DFT results

CoNi₄Zn₂Si₈ (cobalt nickel zinc silicide) in No. 12 by linear response in PBEsol -> electron-phonon coupling constant λ 0.42